Simulation summary

Crystal & Space group & Case & Method & Remark & Result \\
\hline
clean InAs(110) slab & - & C atom (in C6H14N; bonded to 3 H and C; one of 4 alike) of the adsorbed product of the step SiH3(NiPr2) → SiH3* + NiPr2*, coverage = 0.64/nm2 & r2SCAN ΔSCF on r2SCAN+rVV10 geometries & its lab check passed, but had no case like this; the product may have lower forms & C 1s binding energy (referenced to the vacuum level of the adsorbate-free surface, calibrated to one measured line) 288.80 eV \\
amorphous multicomponent oxide with In, Ga and Zn cations in a mole ratio of 2:1:3 & - & 12 O atoms (those within 4 Å of the defect) at interstitial H (charge -1; as H on metal; nearest metals Ga at 1.6 Å, In at 1.9 Å, Zn at 2.7 Å, Zn at 3.0 Å and Ga at 3.2 Å) & DFT-r2SCAN & not checked against measurements; a learned potential made the glass; usually not the lowest form at this charge; without the cell's charged background, about 0.2 eV higher per unit of positive charge & average initial-state O 1s BE shift vs. the same atoms in the defect-free cell -0.21 eV \\
fluorinated m-HfO₂(1̄11) with 18.3 F/nm² & - & reaction Hf(CF3COO)2* + F* + CF3COOH(g) → Hf(CF3COO)3* + HF(g) at a top Hf atom (originally bonded to 6 F; already out on the surface, 6.3 Å from its lattice site), reconstructed surface, 1.31 nm² cell & ωB97M-V//r2SCAN+rVV10 & not checked against measurements; includes a rearrangement of the surface; the surface has many rebuilt forms, and lower ones may exist; the surface is metastable, as it has a lower form & reaction energy of the ligand's uptake -0.33 eV \\
3C-silicon carbide & F4̄3m & Fe_Si defect, 3C polytype, charge +2, spin 1, about Td symmetry, nucleus: Fe with 4 C at 1.91 Å, part of the defect and with the most spin & DFT-HSE06 & transition-metal guests' couplings missed their lab check; may be spin-contaminated; the orbital term is left out, and may be large & smallest-magnitude eigenvalue of the iron-57 hyperfine A-tensor -7.30 MHz; ⁵⁷Fe hyperfine principal value of intermediate magnitude -7.30 MHz; principal ⁵⁷Fe hyperfine coupling constant of largest magnitude -7.30 MHz; core contribution to A_iso(⁵⁷Fe) -46.4 MHz \\
hafnon (hafnium silicate) & - & (P_Si–Hᵢ) defect complex, charge state 0 & DFT-r2SCAN & such values missed their lab check, which had only other elements; the frozen core may make Hf's shifts 10 to 20% too large & ΔE_B(Hf 4f) w.r.t. perfect bulk (initial-state approx., 1 atom, 2.8 Å from defect center) 0.19 eV; ΔE_B(Hf 4f) w.r.t. perfect bulk (initial-state approx., 1 atom, 3.1 Å from defect center) 0.09 eV; ΔE_B(Hf 4f) w.r.t. perfect bulk (initial-state approx., 1 atom, 3.5 Å from defect center) -0.26 eV; ΔE_B(Hf 4f) w.r.t. perfect bulk (initial-state approx., 1 atom, 4.5 Å from defect center) 0.17 eV \\
CH₂CO on Al/Ru-terminated RuAl(110) & - & - & rev-vdW-DF2 & this method missed its lab check on binding energies; some starts fell apart, so it may be short-lived & Gibbs free energy change on adsorption (harmonic) at 200 °C and 10 Pa -0.78 eV; Gibbs free energy change on adsorption (harmonic) at 300 °C and 10 Pa -0.50 eV; Gibbs free energy change on adsorption (harmonic) at 400 °C and 10 Pa -0.23 eV \\
initially clean Ge(100)-p(2×2) (asymmetric dimers) with 7.8 F/nm² added & - & recoil ejection of F from the surface, 1.28 nm² slab at 0 K, outermost F launched along the outward normal, 1 bond to substrate Ge & r2SCAN+rVV10 on r2SCAN geometries & the same calculation in r2SCAN missed its lab check on differences between elements' cohesive energies & ΔE for removal of neutral F to infinity (all atoms frozen) 5.01 eV \\
gaseous SiF(OMe)2 & - & name: fluorodimethoxosilicon & binary-encounter-Bethe (BEB) theory on G0W0 levels//ωB97X-D3(BJ) & not checked against measurements & k_iz (Maxwellian, T_e = 2 eV) 2.3e-16 m³/s; k_iz (Maxwellian, T_e = 3 eV) 1.9e-15 m³/s; k_iz (Maxwellian, T_e = 5 eV) 1.3e-14 m³/s; k_iz (Maxwellian, T_e = 10 eV) 7.7e-14 m³/s \\